Calculated properties

## hexagonal NbNaO2 in P63/mmc, hole transport
HSE06 + SOC results
highest power factor normalised by the relaxation time at 300 K: 3.8 ×10¹⁰ W/(m K² s)
highest power factor normalised by the relaxation time at 600 K: 10 ×10¹⁰ W/(m K² s)
highest power factor normalised by the relaxation time at 900 K: 18 ×10¹⁰ W/(m K² s)

## orthorhombic In4IrBa in Pmma, hole transport
HSE06 + SOC results
highest power factor normalised by the relaxation time at 300 K: 1.0 ×10¹⁰ W/(m K² s)
highest power factor normalised by the relaxation time at 600 K: 2.3 ×10¹⁰ W/(m K² s)
highest power factor normalised by the relaxation time at 900 K: 3.8 ×10¹⁰ W/(m K² s)

## orthorhombic ZnBa2S3 in Pnma, mobile electrons
HSE06 + SOC results
highest power factor normalised by the relaxation time at 300 K: 4.0 ×10¹⁰ W/(m K² s)
highest power factor normalised by the relaxation time at 600 K: 11 ×10¹⁰ W/(m K² s)
highest power factor normalised by the relaxation time at 900 K: 20 ×10¹⁰ W/(m K² s)

## hexahydroborite (Ca[B(OH)4]2·2H2O), mobile electrons
HSE06 + SOC results
highest power factor normalised by the relaxation time at 300 K: 3.1 ×10¹⁰ W/(m K² s)
highest power factor normalised by the relaxation time at 600 K: 8.5 ×10¹⁰ W/(m K² s)
highest power factor normalised by the relaxation time at 900 K: 16 ×10¹⁰ W/(m K² s)